Computed values

Crystal & Symmetry & System & Theory & Remark & Result \\
\hline
Gd6FeBi2 & P-62m & (0001) surface, ending in Gd3Bi2 over Gd3Fe & r2SCAN+rVV10 & - & WF 3.56 eV \\
C3N6Sc2 & R-3c, #167 & Li interstitial defect & r2SCAN with HSE06 band edges & further charges may be stable & unpaired-spin count for q = +1 0.00; unpaired-spin count for q = 0 1 \\